Crystal & Space group & System & Theory & Mean density of states in a window of roughly ±0.2 eV centred on E$_{F}$ [states/eV per atom] \\
\hline
Ti3Mo2Pt & Cmmm & (010) surface, 19.9 Å film & hybrid DFT (HSE06) & 0.696 \\